Ba3Mg2Cu2As4 in P-3m1 was studied in hybrid DFT (HSE06), where its computed smallest direct gap equals 1.253 eV and its hole mass (harmonic mean over directions) equals 0.190 m_e. Within rSCAN, YSc2InN4 in I4/mmm, #139 (-1% [110] uniaxial strain) is found to have a computed smallest direct gap of 1.026 eV. CsH2I in Pmmn, #59 (+2.4% biaxial (001) strain at constant perpendicular cell length) was studied in hybrid DFT (HSE06), where its computed smallest direct gap equals 5.466 eV. RuSe2 in C2/m, #12 (sheared by +3.6% between the [001] and [010] axes) was studied in r2SCAN+D3(BJ), where its computed smallest direct gap equals 0.309 eV.